First-principles data

Compound & Space group & Method & Result \\
\hline
Li$_2$TiN$_2$ & Ibam, no. 72 & HSE06 & calculated least direct gap 3.32 eV; density 2.60 g/cm³ \\
NaZnP & P4/nmm, no. 129 & r²SCAN+rVV10 & static dielectric constant 15.1 \\